At the LAK level, the ordered Cd0.4Hg0.6Se0.2Te0.8(100) surface (Imm2) (slab thickness = 4.6 Å) (remark: doubtful: it includes the strain energy of another functional's geometry) shows an E_surf of 0.15 J/m².
At the DFT-PBE level, the L12 Rh3Hf(111) surface (slab thickness = 6.8 Å) shows an E_surf of 2.16 J/m².
At the DFT (LDA) level, the (0001) surface of alpha-quartz GeO2 (P3121) (7.5 Å film) shows an E_surf of 1.01 J/m².
According to MEAM (force field), the CuNi(100) surface (C2/m) (slab thickness = 4.0 Å) has an E_surf of 1.32 J/m².
According to PBEsol+D3(BJ)-ATM, the chalcopyrite InAgSe2(110) surface (slab thickness = 10.7 Å) has an E_surf of 0.54 J/m².
According to DFT-PBE, the TaAlO4(001) surface (P2/c) (slab thickness = 9.9 Å) has an E_surf of 1.40 J/m².
According to PW91, the CuAu-type InMg(110) surface (slab thickness = 9.3 Å) (remark: doubtful: it includes the strain energy of another functional's geometry) has an E_surf of 0.52 J/m².
According to rigid-ion Morse (force field), the GeZrO4(100) surface (Cmmm) (slab thickness = 6.5 Å) has an E_surf of 2.21 J/m².
According to DFT-PBE, the ordered Cd0.5Zn0.5S0.5Se0.5(11-20) surface (R3m) (slab thickness = 8.2 Å) has an E_surf of 0.20 J/m².
At the PET-OMAD-S+D3(BJ) (machine-learned potential) level, the ordered AlP0.5As0.5(11-20) surface (R3m) (slab thickness = 9.9 Å) shows an E_surf of 1.15 J/m².
At the PET-MAD-S 1.6 (machine-learned potential) level, the PdTeSe(11-20) surface (P3m1) (slab thickness = 5.8 Å) shows an E_surf of 0.59 J/m².
At the SCAN level, the w-AlN(10-10) surface (slab thickness = 10.8 Å) (remark: doubtful: it includes the strain energy of another functional's geometry) shows an E_surf of 2.37 J/m².
According to DFT-PBEsol, the Ru2TaTi(110) surface (P4/mmm) (slab thickness = 8.7 Å) has an E_surf of 2.53 J/m².
According to DFT-PBEsol, the (001) surface of PdSeS (P21/c) (5.7 Å film) has an E_surf of 0.69 J/m².
At the PET-OMat-S (machine-learned potential) level, the wurtzite CdTe(10-10) surface (P6_3mc) (slab thickness = 16.2 Å) shows an E_surf of 0.17 J/m².
At the PBE+D4 level, the 2H-GaAs(11-20) surface (slab thickness = 6.0 Å) (remark: doubtful: it includes the strain energy of another functional's geometry) shows an E_surf of 0.81 J/m². As measured, GaAs (zinc-blende, F-43m) has a surface energy of 0.86 J/m² ((110) face).